Calculated properties

tetragonal AgCoPd$_2$As$_2$ in P$\bar{4}$m2 was studied in PBEsol (remark: doubtful: the cell is unstable against strain in DFT), where its elastic tensor component C$_{11}$ equals 162.5 GPa, its elastic tensor component C$_{12}$ equals 138.4 GPa, its elastic tensor component C$_{13}$ equals 123.1 GPa, its elastic tensor component C$_{33}$ equals 232.8 GPa and its elastic tensor component C$_{44}$ equals -99.03 GPa. Within PBEsol, Ba2Se3 in I41md is found to have an E$_{form}$ of -1.63 eV atom⁻¹. In4P2AsSb in I-42m was studied in r2SCAN+rVV10, where its E$_{form}$ equals -0.29 eV atom⁻¹. Within r2SCAN+rVV10, tetragonal MgPd$_2$Zn in P4/mmm is found to have an electronic density of states near the Fermi level (within about 0.2 eV) of 0.236 states/eV per atom and a ⟨v$_F$⟩ of 10.20 10⁵ m/s. Within HSE12s, tetragonal La$_5$Ag in P4/mmm (ε$_{biax}$ = +1% in the (110) plane) is found to have a lowest optical phonon frequency at Γ (imaginary shown as negative) of 40.64 1/cm. Within HSE06, trigonal Pt$_2$Zn$_2$Si in P$\bar{3}$m1 is found to have an electronic density of states near the Fermi level (within about 0.2 eV) of 0.259 states/eV per atom. tetragonal Al$_2$Se$_5$ in I4/m was studied in HSE06, where its computed E$_g$ (direct) equals 2.531 eV. Within HSE06, tetragonal scheelite LuNbO$_4$ is found to have a computed band gap of 5.50 eV. Within r²SCAN, orthorhombic Cu$_2$GeSSe$_2$ in Cmc2$_1$ (ε$_{biax}$ = -1.2% in the (010) plane) is found to have a lowest optical phonon frequency at Γ (imaginary shown as negative) of 51.73 1/cm. alpha-BeO (ε$_{biax}$ = +0.75% in the (11$\bar{2}$0) plane) was studied in r²SCAN, where its E(ε) − E(0) equals 1.014 meV per atom and its mean in-plane stress (negative in compression) equals 3.766 GPa. Within PBEsol, Mg2In3GaO8 in R-3m is found to have an average electron effective mass of 0.25 m_e. Within HSE06, hexagonal CaAg$_3$B in P$\bar{6}$m2 (with the lattice vectors of CaPt$_3$B) is found to have a computed band gap of 0.00 eV.